formula	functional	remark	result
isolated Ta adatom at a close-packed step edge of V(110)	r2SCAN+rVV10	this method missed its lab check on barriers; the adatom is metastable, as it's lower once it enters or rearranges the surface; the program warned about an electronic state	hop barrier for an adatom attached at the step's foot, moving along the step 0.372 eV
isolated Hf adatom at a close-packed step edge of Al(100)	PBEsol	the same calculation in r2SCAN+rVV10 missed its lab check on barriers; the adatom is metastable, as it's lower once it enters or rearranges the surface; it may sink or react before it hops	hop barrier for an adatom attached at the step's foot, moving along the step 0.239 eV; E_hop for descent over the step (from the upper edge) 1.703 eV; exchange barrier for interlayer transport down the step, measured from the upper-edge site 0.054 eV
isolated W adatom at a close-packed step edge of Pt(100)	r2SCAN+rVV10	this method missed its lab check on barriers; the adatom is metastable, as it's lower once it enters or rearranges the surface	hop barrier for an adatom attached at the step's foot, moving along the step 1.196 eV; E_hop for descent over the step (from the upper edge) 2.255 eV
single Rh adatom at an A step (with a square microfacet) of Zn(0001)	r2SCAN+rVV10	this method missed its lab check on barriers; the adatom is metastable, as it's lower once it enters or rearranges the surface; a lower route may have been missed; the adatom is partly embedded, or the surface buckles under it	hop barrier for an adatom attached at the step's foot, moving along the step 0.239 eV
a single Mn adatom at an A step (with a square microfacet) of Hf(0001)	RPBE	the same calculation in r2SCAN+rVV10 missed its lab check on barriers; the program warned about an electronic state; functionals disagree on its spin; the slab's magnetism may be an artefact	hop barrier for an adatom attached at the step's foot, moving along the step 0.424 eV; E_hop for descent over the step (from the upper edge) 0.897 eV; Ehrlich–Schwöbel barrier via hopping (saddle-point energy at the step minus that on the terrace) 0.861 eV